Computed values

gaseous MoF5(hmds), name: (bis(trimethylsilyl)amido)pentafluoromolybdenum / binary-encounter-Bethe (BEB) theory on Hartree-Fock orbitals with an ωB97M-V threshold (remark: not checked against measurements) / σ_max (total electron-impact ionization) 30.2 Å² / incident electron energy at maximum ionization cross section 88 eV
gaseous GaMe2(iBu), name: isobutyldimethylgallium / binary-encounter-Bethe (BEB) theory on Hartree-Fock orbitals with an ωB97M-V threshold (remark: this method missed its lab check) / σ_max (total electron-impact ionization) 19.8 Å²
gaseous Fe(acac)2, name: bis(acetylacetonato)iron / binary-encounter-Bethe (BEB) theory on G0W0 levels//ωB97X-D3(BJ) (remark: not checked against measurements) / σ_max (total electron-impact ionization) 35.4 Å² / incident electron energy at maximum ionization cross section 83 eV
gaseous AlCl3(NHMe2), name: trichloro(dimethylamine)aluminium / binary-encounter-Bethe (BEB) theory on Hartree-Fock orbitals with an ωB97M-V threshold (remark: this method missed its lab check) / σ_max (total electron-impact ionization) 19.0 Å²